DFT results

Q: What does DFT (r2SCAN) give for GaNbO$_{4}$ (C2/m, monoclinic) ((010) biaxial strain, ε$_{∥}$ = +4.5%, ε$_{⊥}$ = 0)?
A: The strain energy is 56.33 meV atom⁻¹ and the direction-averaged in-plane stress σ$_{ip}$ (positive for tension) is 13.90 GPa.

Task: estimate the GFN1-xTB (tight binding) result for Si$_{4}$GeSn$_{3}$ (Pmm2, orthorhombic) ((010) biaxial strain, ε$_{∥}$ = +1.6%, ε$_{⊥}$ = 0).
Answer: strain energy 6.732 meV atom⁻¹ and direction-averaged in-plane stress σ$_{ip}$ (positive for tension) 2.515 GPa

Q: What does DFT (PBEsol) give for In$_{5}$AlAs$_{3}$Bi$_{3}$ (P3m1, trigonal) (uniaxially strained by -2% along [11-20])?
A: The strain energy is 1.999 meV atom⁻¹ and the σ (uniaxial, tension positive) is -0.957 GPa.

Q: What does r²SCAN+rVV10 give for Sn2O3 (R-3) (+2.4% biaxial strain in the (0001) plane) (remark: doubtful)?
A: The strain energy is 11.49 meV atom⁻¹.

Task: estimate the MACE-MPA-0 (machine-learned potential) result for C54 TiSi$_{2}$ (biaxially strained by +2% in the (010) plane).
Answer: strain energy 12.47 meV atom⁻¹ and direction-averaged in-plane stress σ$_{ip}$ (positive for tension) 6.780 GPa

Task: estimate the hybrid DFT (HSE06) result for BaAsF (Cmcm) (-1% biaxial strain in the (001) plane).
Answer: strain energy 1.480 meV atom⁻¹ and direction-averaged in-plane stress σ$_{ip}$ (positive for tension) -1.058 GPa

Task: estimate the DFT (PBEsol) result for anatase HfO$_{2}$ (I4$_{1}$/amd, tetragonal) (uniaxially strained by +1% along [001]).
Answer: strain energy 0.539 meV atom⁻¹ and σ (uniaxial, tension positive) 1.400 GPa

Task: estimate the DFT (PBEsol) result for RhGaS (Pmn2$_{1}$, orthorhombic) (uniaxially strained by +2% along [010], zero transverse strain).
Answer: strain energy 4.746 meV atom⁻¹ and σ (uniaxial, tension positive) 4.742 GPa

Q: What does PET-OMAD-S (machine-learned potential) give for Ca2SnTe3 (Immm) (-1% uniaxial strain along [010])?
A: The strain energy is 1.067 meV atom⁻¹ and the σ (uniaxial, tension positive) is -1.106 GPa.

Q: What does DFT (PBEsol) give for BeTe (P4$_{2}$/mnm, tetragonal) (uniaxially strained by +2% along [110])?
A: The strain energy is 1.601 meV atom⁻¹ and the σ (uniaxial, tension positive) is 1.131 GPa.

Task: estimate the DFT (r2SCAN) result for LaY$_{3}$Pd$_{4}$O$_{10}$ (Pm, monoclinic) (biaxially strained by +2.4% in the (001) plane).
Answer: strain energy 10.01 meV atom⁻¹ and direction-averaged in-plane stress σ$_{ip}$ (positive for tension) 4.924 GPa

Task: estimate the DFT (PBEsol) result for BaSrCa$_{2}$O$_{2}$Te$_{2}$ (P3m1, trigonal) (biaxially strained by +1.2% in the (0001) plane).
Answer: strain energy 1.355 meV atom⁻¹ and direction-averaged in-plane stress σ$_{ip}$ (positive for tension) 0.623 GPa

Q: What does mBEEF give for BaSe2S (P-421m) (-3% uniaxial strain along [100], other dimensions held)?
A: The strain energy is 4.193 meV atom⁻¹ and the σ (uniaxial, tension positive) is -1.433 GPa.

Q: What does DFT-LDA give for Sn$_{2}$As$_{2}$Te$_{5}$ (P-3m1, trigonal) ((0001) biaxial strain, ε$_{∥}$ = +2%, ε$_{⊥}$ = 0)?
A: The strain energy is 8.378 meV atom⁻¹ and the direction-averaged in-plane stress σ$_{ip}$ (positive for tension) is 2.247 GPa.

Task: estimate the r²SCAN+rVV10 result for 2H-WTe$_{2}$ (uniaxially strained by +1% along [0001]).
Answer: strain energy 0.272 meV atom⁻¹ and σ (uniaxial, tension positive) 0.386 GPa

Q: What does r²SCAN+D3(BJ) give for Ag$_{2}$InBS$_{4}$ (I-4, tetragonal) (biaxially strained by +2% in the (001) plane)?
A: The strain energy is 3.078 meV atom⁻¹ and the direction-averaged in-plane stress σ$_{ip}$ (positive for tension) is 1.220 GPa.

Task: estimate the SevenNet-l3i5 (machine-learned potential) result for Mn$_{6}$N (P-31m, trigonal) (biaxially strained by -1.6% in the (0001) plane).
Answer: strain energy 4.339 meV atom⁻¹ and direction-averaged in-plane stress σ$_{ip}$ (positive for tension) -4.513 GPa

Q: What does PET-OMAD-S (machine-learned potential) give for CuInTe$_{2}$ (I-42d, tetragonal) (uniaxially strained by -2% along [100])?
A: The strain energy is 1.081 meV atom⁻¹ and the σ (uniaxial, tension positive) is -0.564 GPa.

Task: estimate the PET-OMAD-S (machine-learned potential) result for Si$_{5}$C$_{3}$Ge$_{2}$ (I-4m2, tetragonal) (biaxially strained by +0.8% in the (001) plane).
Answer: strain energy 0.678 meV atom⁻¹ and direction-averaged in-plane stress σ$_{ip}$ (positive for tension) 0.988 GPa

Q: What does WC give for BeCdSi$_{2}$As$_{4}$ (I-4, tetragonal) (uniaxially strained by -2.25% along [001])?
A: The strain energy is 2.525 meV atom⁻¹ and the σ (uniaxial, tension positive) is -1.637 GPa.

Task: estimate the DFT (PBEsol) result for CsKPdCl4 (Pmmm) (-3% biaxial strain in the (001) plane).
Answer: strain energy 5.145 meV atom⁻¹ and direction-averaged in-plane stress σ$_{ip}$ (positive for tension) -0.900 GPa

Q: What does MEAM (force field) give for Cr$_{2}$Mn (Cmcm, orthorhombic) (biaxially strained by -0.8% in the (010) plane)?
A: The strain energy is 1.413 meV atom⁻¹ and the direction-averaged in-plane stress σ$_{ip}$ (positive for tension) is -2.295 GPa.

Q: What does DFT (PBEsol) give for Zn2SeTe (P-4m2) (+0.5% uniaxial strain along [001])?
A: The strain energy is 0.029 meV atom⁻¹ and the σ (uniaxial, tension positive) is 0.225 GPa.

Task: estimate the DFT (PBEsol) result for chalcopyrite CuBSe2 (I-42d) (+3% uniaxial strain along [110], other dimensions held).
Answer: strain energy 8.278 meV atom⁻¹ and σ (uniaxial, tension positive) 5.158 GPa

Q: What does r²SCAN+D3(BJ) give for In$_{2}$Al$_{3}$P$_{4}$Sb (R3m, rhombohedral) ((11-20) biaxial strain, ε$_{∥}$ = +2%, ε$_{⊥}$ = 0)?
A: The strain energy is 10.31 meV atom⁻¹ and the direction-averaged in-plane stress σ$_{ip}$ (positive for tension) is 3.315 GPa.

Task: estimate the vdW-DF-cx result for LiVCoAl (F-43m, cubic) (biaxially strained by -2.4% in the (001) plane).
Answer: strain energy 11.95 meV atom⁻¹ and direction-averaged in-plane stress σ$_{ip}$ (positive for tension) -6.815 GPa

Q: What does r²SCAN+D3(BJ)-ATM give for ZnN$_{6}$ (P2$_{1}$/c, monoclinic) (biaxially strained by +1% in the (001) plane)?
A: The strain energy is 0.356 meV atom⁻¹ and the direction-averaged in-plane stress σ$_{ip}$ (positive for tension) is 0.429 GPa.

Task: estimate the DFT (r2SCAN) result for Sn2Ge3SiN8 (R3m) (+0.75% uniaxial strain along [0001]).
Answer: strain energy 0.784 meV atom⁻¹ and σ (uniaxial, tension positive) 3.090 GPa

Q: What does PET-OMat-S (machine-learned potential) give for Fe2CoGe (P4/mmm) (+1% biaxial strain in the (100) plane, other dimensions held)?
A: The strain energy is 2.431 meV atom⁻¹ and the direction-averaged in-plane stress σ$_{ip}$ (positive for tension) is 3.189 GPa.

Q: What does r²SCAN-L give for β-cristobalite-type GeO2 (I-42d) (+2.4% uniaxial strain along [001])?
A: The strain energy is 0.848 meV atom⁻¹ and the σ (uniaxial, tension positive) is 0.625 GPa.

Q: What does MACE-MPA-0 (machine-learned potential) give for AlB2-type ZrB2 (P6/mmm) (+2.25% shear strain between [11-20] and [1-100])?
A: The strain energy is 3.865 meV atom⁻¹ and the shearing stress is 5.272 GPa.

Task: estimate the DFT-LDA result for B3 BeSe (biaxially strained by +3% in the (001) plane).
Answer: strain energy 12.40 meV atom⁻¹ and direction-averaged in-plane stress σ$_{ip}$ (positive for tension) 3.970 GPa